Simulation summary

the aqueous equilibrium [Sr(C6H6O7)(H2O)6] ⇌ [Sr(C6H5O7)(H2O)5]⁻ + H2O + H⁺ (ligand, in any protonation state: citrate) was studied in r2SCAN-D4/SMD//B3LYP-D4 with no outer waters and a literature proton hydration energy (remark: the same calculation in ωB97M-V/SMD missed its lab check; the method's mean absolute error on like measurements is 4.0 log units), where its acid dissociation constant (pKa) at 25 °C equals 6.5.
the aqueous-phase deprotonation step [Fe(C10H13N2O8)(H2O)] → [Fe(C10H12N2O8)(H2O)]⁻ + H⁺ (ligand, in any protonation state: ethylenediaminetetraacetate) was studied in ωB97M-V/SMD//B3LYP-D4 with 12 explicit outer waters (remark: this method missed its lab check; the method's mean absolute error on like measurements is 1.6 log units), where its acid dissociation constant (pKa) at 25 °C equals -0.1 and its standard Gibbs free energy of reaction at 25 °C equals -0.5 kJ/mol.
Within LC-ωPBE-D3(BJ)/SMD//B3LYP-D4 with no outer waters and a literature proton hydration energy, the aqueous equilibrium [Hf(C2O4)(H2O)6]²⁺ ⇌ [Hf(C2O4)(OH)(H2O)4]⁺ + H2O + H⁺ (ligand, in any protonation state: oxalate) (remark: the same calculation in ωB97M-V/SMD missed its lab check; the method's mean absolute error on like measurements is 4.1 log units) is found to have an acid dissociation constant (pKa) at 25 °C of -3.4.
Within r2SCAN-D4/SMD//B3LYP-D4 with 12 explicit outer waters, the aqueous-phase deprotonation [Zr(H2PO4)(OH)(H2O)6]²⁺ → [Zr(HPO4)(OH)(H2O)4]⁺ + H⁺ + 2 H2O (ligand, in any protonation state: phosphate) (remark: the same calculation in ωB97M-V/SMD missed its lab check; the method's mean absolute error on like measurements is 2.6 log units) is found to have an acid dissociation constant (pKa) at 25 °C of -3.6.
the aqueous equilibrium [Ca(C2H6O7P2)(H2O)5] + H2O ⇌ [Ca(C2H5O7P2)(H2O)6]⁻ + H⁺ (ligand, in any protonation state: 1-hydroxyethane-1,1-diphosphonate) was studied in r2SCAN-D4/SMD//B3LYP-D4 with 12 explicit outer waters (remark: the same calculation in ωB97M-V/SMD missed its lab check; the method's mean absolute error on like measurements is 2.6 log units), where its acid dissociation constant (pKa) at 25 °C equals 3.4.
Within PBE0-D3(BJ)/SMD//B3LYP-D4 with no outer waters and a literature proton hydration energy, the aqueous equilibrium [Zn(C10H13N2O8)]⁻ ⇌ [Zn(C10H12N2O8)]²⁻ + H⁺ (ligand, in any protonation state: ethylenediaminetetraacetate) (remark: the same calculation in ωB97M-V/SMD missed its lab check; the method's mean absolute error on like measurements is 4.1 log units) is found to have an acid dissociation constant (pKa) at 25 °C of 4.1.
the protolytic equilibrium [Zr(C2H4NO2)2(OH)2(H2O)2] ⇌ H⁺ + [Zr(C2H4NO2)2(OH)3]⁻ + H2O in aqueous medium (ligand, in any protonation state: glycinate) was studied in ωB97M-V/SMD//B3LYP-D4 with 12 explicit outer waters (remark: this method missed its lab check; the method's mean absolute error on like measurements is 1.6 log units), where its acid dissociation constant (pKa) at 25 °C equals 6.7 and its standard Gibbs free energy of reaction at 25 °C equals 38.3 kJ/mol.
Within r2SCAN-D4/SMD//B3LYP-D4 with 12 explicit outer waters, the aqueous equilibrium [Cd(C3H3O4)(H2O)5]⁺ + H2O ⇌ [Cd(C3H2O4)(H2O)6] + H⁺ (ligand, in any protonation state: malonate) (remark: the same calculation in ωB97M-V/SMD missed its lab check; the method's mean absolute error on like measurements is 2.6 log units) is found to have an acid dissociation constant (pKa) at 25 °C of 3.6.